clean 2×1-reconstructed Si(001) surface, band of the antisymmetric Si-H stretch of SiH3 bonded to Ge (2 modes per cell) at the reacting site after the step SiH4(g) → SiH3* + H* (at neighbouring atoms of two dimers in one row (bare Ge and bare Ge)), 2.4 nm² cell by rev-vdW-DF2 (remark: the product may have lower forms) -> harmonic wavenumber (intensity-weighted mean) 2158 cm-1